Ti₃ZrBi₂P₂ [P3m1], using the Hf₃ZrBi₂P₂ cell parameters
functional: PET-OMat-S (machine-learned potential)
elastic constant C44: 52.20 GPa
Poisson's ratio (Hill average): 0.231
longitudinal speed of sound in a polycrystal: 4.184 km/s
transverse speed of sound in a polycrystal: 2.476 km/s
elastic Debye temperature: 292.8 K

Pt₂Pb₅ [R3̄m]
functional: MACE-MPA-0 (machine-learned potential)
elastic constant C44: 21.91 GPa
Poisson's ratio (Hill average): 0.382
longitudinal speed of sound in a polycrystal: 2.363 km/s
transverse speed of sound in a polycrystal: 1.034 km/s
elastic Debye temperature: 114.5 K